* B2S2O9 (C2), at 6 GPa: MS1 harmonic average of the effective mass of holes over crystal directions 2.329 m0
* C6H8Cl6Cu2N4 (P-1), -2.4% biaxial strain in the (001) plane, other dimensions held: r2SCAN+D3(BJ) (remark: not the ground state; doubtful) harmonic average of the effective mass of holes over crystal directions 1.438 m0
* Ba3Ti2O7 (Imm2), -3% biaxial strain in the (010) plane, other dimensions held: SG4 (remark: doubtful) harmonic average of the effective mass of holes over crystal directions 0.726 m0
* AlInTe3 (R3m): r2SCAN harmonic average of the effective mass of holes over crystal directions 0.470 m0